Simulation summary

Pd2S3 (Pmmn) by r²SCAN+rVV10 => formation enthalpy -0.31 eV atom⁻¹